## Sc3Al (Pm-3m), (111) surface, 12.6 Å film
DFT (PBEsol) results
surface energy γ: 1.41 J/m^2

## ZnSiN₂ (11-20) surface (P3m1), 7.7 Å film
RPBE results
remark: doubtful: it includes the strain energy of another functional's geometry
surface energy γ: 0.92 J/m^2